{"compound": "LaPt4Ag", "space_group": "P-6m2", "method": "SG4", "lowest Γ-point phonon frequency excluding acoustic modes (imaginary reported as negative) [cm^-1]": 12.37}
{"compound": "AlGa2NAs2", "space_group": "Imm2", "system": "+1.5% [100] uniaxial strain", "method": "GGA-PBEsol", "lowest Γ-point phonon frequency excluding acoustic modes (imaginary reported as negative) [cm^-1]": 64.61}